Simulation summary

## otherwise H-covered Si(001)-2×1, reaction SiH2Cl2(g) → SiHCl2* + H* (dissociative adsorption) at the two atoms of one dimer (bare Ge and bare Ge), 2.36 nm² cell
r²SCAN+rVV10 results
remark: not checked against measurements
adsorption energy before reaction (negative if bound): -0.42 eV
reaction energy (from the separated reactants to the product): -1.92 eV

## C at the (10-12)[1-210] symmetric tilt grain boundary in hcp Ru, interstitial solute, areal density 5.84 nm⁻²
PBEsol + Landauer transport results
remark: the same calculation in r2SCAN missed its lab check on pure metals' clean boundaries; may not be converged
specific resistance added to the clean boundary's: 0.062 fΩ m²
specific resistance: 0.606 fΩ m²
mean electron reflection probability: 51.2 %
Landauer conductance per area: 0.8454 ×10¹⁵ S/m²

## initially bare Ge(100), with buckled dimers (p(2×2)), after adsorbing 12.5 Br per nm², reaction HBr(g) → Br(surface) + 1/2 H2(g), 1.28 nm² cell
r²SCAN+rVV10 results
remark: this method missed its lab check on metals; a rebuilt layer, which a real surface needn't reach
mean reaction energy (from zero up to this coverage): -0.97 eV

## [BiF2(H2O)5]⁺ cation in water, distorted pentagonal bipyramidal, singlet
ωB97M-V/SMD//B3LYP-D4 with no outer waters results
intrinsic atomic orbital charge on Bi: 1.86 e
mean intrinsic atomic orbital charge per F ligand: -0.70 e
mean intrinsic atomic orbital charge per water ligand: 0.11 e
intrinsic atomic orbital charge on the most positive H: 0.434 e